* Ruddlesden-Popper barium orthostannate: DFT-r2SCAN lattice thermal conductivity along a at 300 K by the Boltzmann equation in r2SCAN 6.70 W/(m K), lattice thermal conductivity along b at 300 K by the Boltzmann equation in r2SCAN 6.70 W/(m K), lattice thermal conductivity along c at 300 K by the Boltzmann equation in r2SCAN 5.01 W/(m K), free path beyond which half of the heat is carried at 300 K by the Boltzmann equation in r2SCAN 45.2 nm, mean lattice thermal conductivity with one isotope of each element at 300 K by the Boltzmann equation in r2SCAN 6.17 W/(m K), share of the heat-carrying phonons' scattering that is by four-phonon collisions at 300 K by the Boltzmann equation in r2SCAN 8.2 %
* monoclinic silver antimony sulfide [C2/c]: r2SCAN+rVV10 magnetic moment 0.0 μB/atom
* HgBeS₂ [I4̄2d]: r2SCAN's bands fitted to HSE06's (with spin-orbit coupling) band gap of the bands used, in HSE06 with spin-orbit coupling 2.49 eV
* ZrTaO₄ [P2₁/c]: DFT-r2SCAN (remark: the magnetic order is undecided) largest atomic moment 0.15 μB, magnetisation 0.08 T, size of the spin polarisation at Fermi level 31 %, lead of parallel spins over the best other order 2 meV per magnetic atom
* pyrochlore gadolinium zirconate: DFT-r2SCAN bulk modulus 177 GPa [experiment: bulk modulus = 178 GPa (pyrochlore)]
* LuHf5Si4 [Amm2]: DFT-r2SCAN bulk modulus 135 GPa
* PbBi2S4 [Pnma]: r2SCAN+rVV10 magnetic moment 0.0 μB/atom
* RbCuHfSe3 [Cmcm], temperature: 600, bands: hse06, carriers: electrons, doping: 19: strained cells' stresses (r2SCAN) longitudinal modulus, as AMSET was given it 71 GPa